First-principles data

YRu2Ga2B in P4/mmm / PBEsol / electronic DOS in a window of about ±0.4 eV centered on the Fermi energy 0.373 states/eV per atom
trigonal Al$_6$CoCu$_2$Ir in P3m1, no. 156, neutral Co-on-Al antisite (Co$_{\mathrm{Al}}$) (next to 6 Al, 3 Co and 3 Cu), 40-atom host supercell / PBEsol (remark: doubtful) / M$_{tot}$ per cell 2.526 μB
tetragonal AuPtTi in P4/nmm, no. 129 / PET-OMat-S (machine-learned potential) / V/N 16.5 Å3/atom
Mg$_3$Bi$_2$ (magnesium bismuthide), (0001)-oriented slab, approx. thickness 14 Å, Sb instead of the outermost Bi / r²SCAN / computed band gap 0.73 eV